First-principles data

crystal & space group & system & theory & remark & E$_{vac}$ − E$_{F}$ [eV] & observed \\
\hline
rutile VO$_{2}$(001) slab & P4$_{2}$/mnm, tetragonal & slab thickness = 5.6 Å & WC & - & 4.66 & VO2 (P21/c): work function 4.81 eV \\
Fe & - & (0001) thin film, ~10 Å thick, outermost Fe replaced by Co & PBEsol & doubtful & 5.25 & - \\
orthorhombic CoMnAs$_{2}$(100) slab & Pmn2$_{1}$, orthorhombic & slab thickness = 6.9 Å & PBE & - & 4.69 & - \\
khatyrkite (Al$_{2}$Cu) & - & (101) surface, slab thickness = 5.7 Å & WC & - & 4.48 & - \\